Computed values

r2SCAN+rVV10 gives KAcTe4 (P4/nbm) a theoretical band gap of 0.76 eV.